* adsorbed F atom on the bare (110) surface of tungsten, coverage of 0.88 × 10¹⁴ cm⁻²: r²SCAN+rVV10 shortest F_ads–W_surf bond distance 2.13 Å